DFT results

[HSE] ilmenite-type magnesium metagermanate, +3% biaxial strain in (10-10), no Poisson relaxation: mean distance to the nearest neighbour = 1.917 Å, shortest distance from Mg to its first shell of neighbours = 2.044 Å, longest distance from Mg to its first shell of neighbours = 2.287 Å